perovskite BaZrO3 with 1 Bi for Ba and 1 K for Ba in 8 formula units, lowest arrangement found, stress-free, space group Pm, pseudocubic axes a ≤ b ≤ c / LDA (remark: not checked against measurements; includes local shifts around the defects) / average polar displacement of Zr along a: 0.000 angstrom / mean polar off-centring of zirconium along the b axis: 0.042 angstrom / mean Zr polar displacement along the c axis: 0.063 angstrom